Simulation summary

At the DD-PBE0 on HSE06 geometries level, interstitial hydrogen in α-quartz silica (space group P3221) (charge 0, spin 1/2, about C2 symmetry, nucleus: O with 2 Si at 1.61 Å, 2.36 Å from the atom with the most spin, mean of 2 alike) (remark: this charge is never the stable one) shows an isotropic hyperfine interaction with the oxygen-17 nucleus of -16.1 MHz, a ¹⁷O anisotropic hfi parameter (A∥ − a)/2 of -4.22 MHz, a ¹⁷O quadrupolar coupling constant CQ of -5.54 MHz and a N↑ − N↓ in the atom's Voronoi cell of 0.022 electrons.
At the r2SCAN on HSE06 geometries level, interstitial nitrogen in monoclinic zirconia (charge 0, spin 1/2, about C1 symmetry, nucleus: O with 4 Zr at 2.17 to 2.29 Å, 2.77 Å from the atom with the most spin) (remark: this charge is never the stable one; in a test radical the isotropic part was over 25% off the all-electron value) shows an isotropic hyperfine interaction with the oxygen-17 nucleus of -16.0 MHz and a ¹⁷O anisotropic hfi parameter (A∥ − a)/2 of -5.25 MHz.
At the DD-PBE0 on HSE06 geometries level, iron on the titanium site in rutile titanium dioxide (charge 0, spin 2, about D2h symmetry, nucleus: O with 1 Fe at 1.87 Å and 2 Ti at 1.94 to 2.07 Å, 1.87 Å from the atom with the most spin, mean of 4 alike) shows an isotropic hyperfine interaction with the oxygen-17 nucleus of -4.61 MHz, a ¹⁷O anisotropic hfi parameter (A∥ − a)/2 of 3.06 MHz, a ¹⁷O quadrupolar coupling constant CQ of -4.41 MHz and a N↑ − N↓ in the atom's Voronoi cell of 0.069 electrons.
At the PBEsol on HSE06 geometries level, a vacancy of In in bixbyite In2O3 (space group Ia-3) (charge -2, spin 1/2, on the In site with 6 O at a mean 2.19 Å, about C1 symmetry, nucleus: O with 4 In at 2.17 to 2.26 Å, 2.73 Å from the atom with the most spin) (remark: this charge is never the stable one) shows an isotropic hyperfine interaction with the oxygen-17 nucleus of -0.23 MHz, a ¹⁷O anisotropic hfi parameter (A∥ − a)/2 of -9.58 MHz, a ¹⁷O quadrupolar coupling constant CQ of 1.68 MHz and a N↑ − N↓ in the atom's Voronoi cell of 0.057 electrons.
At the HSE06 hybrid DFT level, N on O's site next to a vacancy of Zn in wurtzite ZnO (space group P63mc) (charge 0, spin 1/2, about C1 symmetry, nucleus: O with 4 Zn at 1.92 to 1.99 Å, 2.79 Å from the atom with the most spin) (remark: this charge is never the stable one) shows an isotropic hyperfine interaction with the oxygen-17 nucleus of -0.07 MHz, a ¹⁷O anisotropic hfi parameter (A∥ − a)/2 of -2.66 MHz, a ¹⁷O quadrupolar coupling constant CQ of -0.97 MHz, an EFG asymmetry parameter η of 0.46, a N↑ − N↓ in the atom's Voronoi cell of 0.012 electrons and a net p-electron spin within the atom's projector augmented-wave sphere of 0.011 electrons.
According to PBEsol on HSE06 geometries, interstitial fluorine complexed with fluorine on the oxygen site in monoclinic hafnium oxide (charge +1, spin 1/2, on the O site with 3 Hf at a mean 2.08 Å, about C1 symmetry, nucleus: O with 3 Hf at 2.07 to 2.16 Å and 1 O at 2.22 Å, 2.22 Å from the atom with the most spin) (remark: a lower, rearranged state exists) has an isotropic hyperfine interaction with the oxygen-17 nucleus of -42.0 MHz, a ¹⁷O anisotropic hfi parameter (A∥ − a)/2 of -40.4 MHz, a ¹⁷O quadrupolar coupling constant CQ of -3.75 MHz and a N↑ − N↓ in the atom's Voronoi cell of 0.254 electrons.
At the r2SCAN on HSE06 geometries level, interstitial hydrogen complexed with carbon on the aluminum site in alpha-alumina (charge +1, spin 1/2, about C1 symmetry, nucleus: O with 1 C at 1.40 Å and 1 Al at 1.99 Å, 1.4 Å from the atom with the most spin) (remark: this charge is never the stable one; in a test radical the isotropic part was over 25% off the all-electron value) shows an isotropic hyperfine interaction with the oxygen-17 nucleus of -25.2 MHz and a ¹⁷O anisotropic hfi parameter (A∥ − a)/2 of -12.7 MHz.
At the HSE06 hybrid DFT level, F on O's site in α-quartz GeO2 (space group P3121) (charge 0, spin 1/2, about C1 symmetry, nucleus: O with 2 Ge at 1.73 to 1.78 Å, 1.78 Å from the atom with the most spin) (remark: this charge is never the stable one) shows an isotropic hyperfine interaction with the oxygen-17 nucleus of -86.4 MHz, a ¹⁷O anisotropic hfi parameter (A∥ − a)/2 of -13.8 MHz, a ¹⁷O quadrupolar coupling constant CQ of -7.54 MHz, an EFG asymmetry parameter η of 0.45, a N↑ − N↓ in the atom's Voronoi cell of 0.084 electrons and a s-orbital spin population in the atom's PAW sphere of 0.010 electrons.
At the HSE06 hybrid DFT level, La on Hf's site in HfZrO4 (space group Pc) (polar orthorhombic phase, Hf and Zr in alternate (001) planes, charge 0, spin 1/2, about C1 symmetry, nucleus: O with 2 Hf at 2.05 to 2.13 Å and 1 Zr at 2.17 Å, 2.7 Å from the atom with the most spin) (remark: a lower, rearranged state exists; the defect's images may have set the spin's place) shows an isotropic hyperfine interaction with the oxygen-17 nucleus of -5.72 MHz, a ¹⁷O anisotropic hfi parameter (A∥ − a)/2 of -6.16 MHz, a ¹⁷O quadrupolar coupling constant CQ of 1.10 MHz, an EFG asymmetry parameter η of 0.61, a N↑ − N↓ in the atom's Voronoi cell of 0.034 electrons and a s-orbital spin population in the atom's PAW sphere of 0.001 electrons.
At the r2SCAN on HSE06 geometries level, an oxygen-site vacancy in A-lanthanum oxide (charge -1, spin 1/2, on the O site with 6 La at a mean 2.73 Å, about C3v symmetry, nucleus: O with 4 La at 2.35 to 2.45 Å, 4.63 Å from the atom with the most spin, mean of 3 alike) (remark: this charge is never the stable one; the defect's images may have set the spin's place; in a test radical the isotropic part was over 25% off the all-electron value) shows an isotropic hyperfine interaction with the oxygen-17 nucleus of -1.71 MHz and a ¹⁷O anisotropic hfi parameter (A∥ − a)/2 of -0.20 MHz.
At the HSE06 hybrid DFT level, nitrogen on the oxygen site in ZrSiO4 (zirconium silicate) (space group I41/amd) (charge 0, spin 1/2, about Cs symmetry, nucleus: O with 1 Si at 1.63 Å and 2 Zr at 2.13 to 2.29 Å, 2.86 Å from the atom with the most spin, mean of 2 alike) shows an isotropic hyperfine interaction with the oxygen-17 nucleus of -2.41 MHz, a ¹⁷O anisotropic hfi parameter (A∥ − a)/2 of -1.69 MHz, a ¹⁷O quadrupolar coupling constant CQ of -2.83 MHz, an EFG asymmetry parameter η of 0.82, a N↑ − N↓ in the atom's Voronoi cell of 0.008 electrons and a net p-electron spin within the atom's projector augmented-wave sphere of 0.007 electrons.
At the DD-PBE0 on HSE06 geometries level, a gallium-site vacancy complexed with nitrogen on the oxygen site in β-gallium oxide (charge +3, spin 1/2, on the Ga site with 4 O at a mean 1.84 Å and the O site with 3 Ga at a mean 1.91 Å, about Cs symmetry, nucleus: O with 1 N at 1.33 Å and 1 Ga at 1.98 Å, 1.33 Å from the atom with the most spin, mean of 2 alike) shows an isotropic hyperfine interaction with the oxygen-17 nucleus of -26.8 MHz, a ¹⁷O anisotropic hfi parameter (A∥ − a)/2 of -30.2 MHz, a ¹⁷O quadrupolar coupling constant CQ of -14.8 MHz and a N↑ − N↓ in the atom's Voronoi cell of 0.152 electrons.